Calculated properties

an isolated pair of neutral Mg and Pd atoms, lowest electronic state found, relative to the separate atoms by scalar-relativistic PBE0 (remark: not checked against measurements) => pair potential V(r) at r = 1.8 Å 0.841 eV, pair potential V(r) at r = 2 Å -0.773 eV, pair potential V(r) at r = 2.2 Å -1.334 eV
clean (0001) surface of ruthenium, C atom (in C9H15Pt; bonded to 3 H and Pt; one of 3 alike) of the adsorbed product of the step Pt(MeCp)Me3 → C9H15Pt* + H* (Pt(MeCp)Me3 dissociates at a C-H bond of the ring's methyl), adsorbate coverage of 0.99 per nm² by r2SCAN+rVV10 (remark: the product may have lower forms) => carbon–hydrogen bond length 1.09 Å, carbon–platinum bond length 2.04 Å, perpendicular height above the outermost heavy atom of the adsorbate-free substrate 5.5 Å
gas-phase reaction GaH2(CF3) → GaH2 + CF3 by a collision-limit estimate on CCSD(T)//PBE0-D3(BJ) (remark: not checked against measurements) => log10 of the upper limit to the high-pressure-limit rate constant (s⁻¹) at 200 °C -16.8, log10 of the upper limit to the high-pressure-limit rate constant (s⁻¹) at 300 °C -10.8, log10 of the upper limit to the high-pressure-limit rate constant (s⁻¹) at 400 °C -6.7
amorphous indium-gallium oxide (1:1 In:Ga), O atom (bonded to 1 In and 2 Ga at 1.82 to 2.10 Å), quenched, defect-free, sample ID 4 by HSE06 on r2SCAN geometries (remark: such values missed their lab check; a learned potential made the glass) => ¹⁷O QCC (C_Q) 5.95 MHz
gas-phase dissociative ionization e⁻ + PMe2(SMe) → PMe(SMe)⁺ + CH3 + 2 e⁻ by PBE0-D3(BJ)//ωB97X-D3(BJ) (remark: not checked against measurements) => minimum energy thermochemically required for the reaction at 0 K 9.96 eV
monoclinic (P21/c) HfO2 where Y and Ti occupy 6.25% and 3.12% of the cation sites and compensating vacancies occupy 1.56% of the O sites, relaxed lattice parameters and positions (zero stress), one Hf29Y2TiO63 SQS, no configurational averaging by r2SCAN+rVV10 (remark: not checked against measurements) => mean optical dielectric constant 4.56
W(OH)F4 on Si-terminated tetragonal WSi2(112) by rev-vdW-DF2 (remark: this method missed its lab check; some starts fell apart, so it may be short-lived) => formation energy ΔEf with respect to solid tungsten and gaseous HF, H2O and H2 -3.44 eV
dissociation step *CCHCHC → *CHCHC + *C on the (321) facet of Mo by harmonic transition-state theory on RPBE//rev-vdW-DF2 => log10(kf/s⁻¹) at 200 °C 4.9, log10(kf/s⁻¹) at 300 °C 6.3, log10(kf/s⁻¹) at 400 °C 7.3, log10 of the reverse rate constant in s⁻¹ at 300 °C, per site at unit coverages 4.6
NiAl(110) (clean surface), tetrakis(dimethylamido)hafnium adsorbed on a full inhibitor layer of aniline (bound by aniline → C6H6N* + ½ H2; 4.3 per nm²), slab cell with a surface area of 0.92 nm² by rev-vdW-DF2//r2SCAN+rVV10 (remark: not checked against measurements) => molecular adsorption energy (negative if bound) -0.68 eV
α-quartz SiO2 (space group P3221), interstitial Au, net spin 0 μB at charge +1 and 1 μB at charge 0 by DFT (r2SCAN) (remark: one charge is never the lowest (negative U); such values missed their lab check) => emission linewidth at 0 K for hole capture by the 0 charge state 0.55 eV
gaseous Al(AsH3), name: (arsine)aluminium by ωB97M-V without VV10//ωB97X-D3(BJ) (remark: not checked against measurements) => static isotropic electronic polarizability α_iso 16.5 Å³
amorphous 3:1:1 indium-gallium-zinc oxide, O atom (bonded to 3 In at 2.06 to 2.14 Å), quenched, defect-free, sample ID 1 by HSE06 on r2SCAN geometries (remark: such values missed their lab check; a learned potential made the glass) => ¹⁷O QCC (C_Q) 5.42 MHz
amorphous Al2O3 with 7.2 F per nm², surface Al atom (bonded to F and 3 O; 1.6 Å below the adsorbate-free surface's top heavy atom) beside intact adsorbed AlCl3, coverage 0.90 per nm² by PBEsol ΔSCF on r2SCAN+rVV10 geometries (remark: its lab check passed, but had no case like this; one small patch, and a learned potential made the glass; the surface is metastable, as it has a lower form; its calibration, in a metal, may not carry over; a bond of the surface opens) => Al 2p3/2 BE (vs. E_vac of the adsorbate-free surface, one-point calibration to experiment) 80.75 eV
diamond cubic Si (space group Fd-3m), interstitial Mo, net spin 1 μB at charge +1 and 0 μB at charge 0 by DFT (r2SCAN) => mass-weighted structural difference ΔQ = (Σ mi ΔR_i²)^½ between charge states +1 and 0 0.90 amu^½ Å, largest atomic displacement between the +1 and 0 charge states 0.06 Å
4H-SiC (space group #186), Fe-on-Si substitution (Fe_Si), 4H polytype, Si(h) site, q = +1, 1 unpaired electron, no phonon-carrier scattering, defect concentration 1×10²⁰ cm⁻³, directionally averaged by r2SCAN + T-matrix and Boltzmann transport (remark: this method missed its lab check on dopants that give free carriers; the defect's scattering is probably a little low; leaves out scattering by the defect's spin or reorientation) => lattice thermal conductivity κL at room temperature including only the force-constant perturbation of the defect 324 W/(m K)
reaction Al(C2H5)3* + ScCp2Cl* → Al(C2H5)3Cl* + ScCp2* on Al/Sc-terminated Al3Sc(111) by rev-vdW-DF2 => Sc-Cl bond length in the transition state (breaking bond) 3.33 Å, Al···Cl distance in the TS geometry (bond making) 2.65 Å, TS imaginary mode frequency with a frozen slab (absolute value) 42 1/cm, net Bader charge of the adsorbate at the transition state -0.52 e, zero-point energy contribution to the forward activation barrier 0.00 eV
AlHCl adsorbed on Co(0001) by optB88-vdW//rev-vdW-DF2 (remark: the same calculation in rev-vdW-DF2 missed its lab check) => formation energy from bulk Al and gaseous HCl -2.15 eV
monoclinic HfO2(-111) hydroxylated to 2.3 bridged and 2.3 terminal OH groups/nm², Hf atom (in Br3Hf; bonded to 3 Br, and to 3 O of the surface) of the adsorbed product of the step O-H* + HfBr4 → O-HfBr3* + HBr, adsorbate coverage of 0.76 per nm² by HSE06 ΔSCF on r2SCAN+rVV10 geometries (remark: not checked against measurements; the product may have lower forms; less sure for a transition metal in a compound) => ΔEB(Hf 4f7/2) relative to Hf bound to 4 Br in HfBr4(g) -2.02 eV
gas-phase reaction Mn(EtCp)2 + HF → Mn(EtCp)F + EtCpH by PBE0-D3(BJ) (remark: not checked against measurements; the functionals disagree widely; a ground state's spin is unsure) => ΔH_rxn at 298 K -39.8 kJ mol⁻¹, reaction entropy at 298 K and 1 bar 101 J/(mol K)
gaseous Ni(CO)3(PMe3), name: tricarbonyl(trimethylphosphine)nickel by ωB97M-V//ωB97X-D3(BJ) => Ni 3d character of the orbital vacated on vertical ionization 58 %, C 2p character of the orbital vacated on vertical ionization 14 %, P 3p character of the orbital vacated on vertical ionization 10 %, O 2p character of the orbital vacated on vertical ionization 8 %, r_rms of the orbital vacated on vertical ionisation 1.6 Å
the aqueous cleavage of the Si-H bond of Si(SiH3)(SnH3)(OH)-H (a cluster model of SiGeSn) by water, 3 further explicit waters, in pure water, direct path with no adduct by r2SCAN-D4/SMD//B3LYP-D4 (remark: this method missed its lab check) => Gibbs free energy of the reactant complex relative to the separated reactants at 25 °C 10.1 kJ mol⁻¹, ΔG‡ vs. separated reactants (Si–O formation, Si–H cleavage, 3 H transfers, 25 °C) 89.1 kJ mol⁻¹, G_rel of the product complex (25 °C, reference: infinitely separated reactants) -67.5 kJ mol⁻¹
Si–N bond-breaking reaction between H3PO4 and Si(NH2)3-NH2 (silicon nitride in the cluster approximation) under aqueous conditions, 1 M etchant plus 3 more explicit water molecules, associative channel, second alternative to the lowest channel identified by PBE0-D3(BJ)/SMD//B3LYP-D4 (remark: this method missed its lab check; ωB97M-V's Si-N barriers are far below those from measured etch rates) => Gibbs free energy barrier at 25 °C (largest rise from the reactants or any preceding minimum) 45.2 kJ mol⁻¹
In2O3(111) (bixbyite, Ia-3, clean surface), etch step CH3F(g) → CH3 (on 1 O) + F (on 2 In) (CH3F breaking its C-F bond), 1.78 nm² slab model by r2SCAN+rVV10 (remark: charges from the smooth valence density) => summed Bader partial charge of the atoms supplied by the gas (transition state) -0.16 e, combined Bader charge of the atoms originally in the gas phase, with the products still adsorbed -0.24 e
TiO2 in the amorphous state, reaction Ti-O + HF → Ti-F + H-O of one molecule with one Ti-O bond, post-reaction configuration for one typical 2.17 Å bond, original first shell of the attacked Ti: 6 O, of the leaving O: 3 Ti at 102° and 112° to the bond by r2SCAN+rVV10 (remark: a learned potential made the glass; other bonds change too; the molecule splits at another bond first; the attacked bond doesn't fully break) => attacked-Ti Bader charge 2.33 e, QTAIM charge of the leaving O atom -1.32 e, net atomic charge of the molecule's F from Bader analysis -0.74 e, Bader charge q(H) of the transferred atom 0.65 e
Σ5 (310)[001] symmetric tilt grain boundary in bcc W by RPBE (remark: the same calculation in r2SCAN missed its lab check) => grain boundary energy 2.120 J/m^2
the reaction Ti(CH3)2Cp2* → Ti(CH3)Cp2* + CH3* on Si-terminated C49-TiSi2(021) (axes a < c < b) by r2SCAN+rVV10//rev-vdW-DF2 (remark: this method puts whole depositions too far uphill) => reaction energy with each species adsorbed separately -0.84 eV
gas-phase dissociative electron attachment e⁻ + TaMe2 → TaMe⁻ + CH3 by r2SCAN-D4//ωB97X-D3(BJ) (remark: not checked against measurements) => minimum energy thermochemically required for the reaction at 0 K 2.48 eV
gaseous Zr(NHMe)4⁻, doublet, anion of: tetrakis(methylamido)zirconium by ωB97X-D3(BJ) (remark: more diffuse functions might bind the anion more; the ion is at best metastable) => minimum center–ligand bond length r(Zr–N) 2.101 Å, longest centre–ligand distance r_max(Zr–N) 2.131 Å, minimum N-Zr-N angle 95 °, largest nitrogen–zirconium–nitrogen bond angle 156 °
gas-phase reaction SiCl3(NHiPr) → SiCl3(NH2) + propene by transition-state theory on PBE0-D3(BJ) (remark: not checked against measurements) => log10 of the HPL rate constant k∞ in s⁻¹ at 200 °C -18.4, log10 of the HPL rate constant k∞ in s⁻¹ at 300 °C -12.8, log10 of the HPL rate constant k∞ in s⁻¹ at 400 °C -8.8
Cu (space group #225), free-standing (110) slab, 0.76 nm thick,, slab of 6 atomic layers, ordered O adlayer (5.5 atoms/nm²) on the top surface, 300 K, transport along [001] by PBEsol on rescaled r2SCAN geometries (remark: not checked against measurements) => ballistic-limit G/W (chemical potential shift Δμ = -0.2 eV) 5.04 G₀/nm, ballistic-limit G/W (chemical potential shift Δμ = -0.1 eV) 5.85 G₀/nm, ballistic-limit G/W (chemical potential shift Δμ = +0.1 eV) 5.81 G₀/nm, ballistic-limit G/W (chemical potential shift Δμ = +0.2 eV) 5.59 G₀/nm
zinc-blende SiGe (space group F-43m), interstitial Zr, an ordered alloy, in the lowest form on its migration path by hybrid DFT (HSE06) (remark: not checked against measurements) => relaxation volume of the defect with charge +1, electron chemical potential at the VBM 18.2 Å³, Ω_rel for q = +1 with EF at the conduction-band minimum 15.4 Å³
the reaction CH3CH2CH2CH* → CH3CH2CH2C* + H* on Ir(111) by harmonic transition-state theory on rev-vdW-DF2 (remark: this method missed its lab check on barriers; the saddle is mainly another motion than the bond's breaking) => log10(kf/s⁻¹) at 200 °C 11.3, log10(kf/s⁻¹) at 300 °C 11.5, log10(kf/s⁻¹) at 400 °C 11.6, log10 of the reverse rate constant in s⁻¹ at 300 °C, per site at unit coverages 2.9